Simulation summary

According to r2SCAN+rVV10, an inhibitor layer of imidazole (bound by imidazole → C3H3N2* + ½ H2) on W (110), bare (grafting density 0.7 molecules/nm², 1.48 nm² simulation cell) has a mean d_C-W at the adsorbate-surface interface of 2.34 angstrom, a mean d_N-W at the adsorbate-surface interface of 2.35 angstrom, an average Bader charge on each molecule's largest adsorbed fragment of -0.84 e and a change in cell dipole moment relative to the uninhibited surface, positive with the positive end outward of 0.76 e Å.